Calculated properties

Crystal	Symmetry	Theory	Remark	Result
tetragonal MnPd2Hf	I4/mmm	PBEsol	doubtful: differences from other cells or methods may come from unequal k-meshes, smearings or other settings	bulk elastic modulus 167 GPa
Cs3KAuCl3	P4/mmm	HSE06	-	crystal density 3.575 g/cc; avg. NN distance r_NN 3.495 Å; lattice constant a 7.018 Å; lattice constant c 6.989 Å; mean K–neighbor distance (6 nearest neighbors) 3.504 Å; mean Cs–neighbor distance (6 nearest neighbors) 3.504 Å